Task: estimate the DFT-r2SCAN result for cubic In2La6CO [Fm-3m].
Answer: lattice constant a 10.34 Å

Q: What does HSEsol give for a slab cut parallel to the (010) plane of NiCdF4 (about 10 Å thick ({110} on the underlying tetragonal axes), with Cl for the outermost F)?
A: The magnetic moment is 0.33 μB per atom.

Q: What does GLLB-SC give for tetragonal Pb2Cl5F [I4mm]?
A: The electron effective mass is 0.45 electron masses.

Q: What does MS0 give for tetragonal CoFe7 [I4/mmm]?
A: The magnetic moment is 2.41 μB per atom.

Q: What does DFT-HSE06 give for the (0 1 0) face of bowieite (Rh2S3) (8.9 Å film)?
A: The electron affinity is 5.47 eV.

Q: What does DFT-HSE06 give for bismuth at the germanium position (BiGe) in cubic Mg2GeO4 [Fd-3m] (1 in 8) (remark: doubtful: it includes the strain energy of another functional's geometry)?
A: The substitution energy is 3.83 eV.

Task: estimate the HSE12s result for orthorhombic MnTlCl3(0 0 1) surface [Pnma] (21.7 Å film).
Answer: largest spin moment on one atom 4.630 μB

Q: What does DFT-PBEsol give for monoclinic Pd8MgCa3 [Cm]?
A: The density of states within about 0.4 eV of the Fermi level is 0.538 states/eV per atom.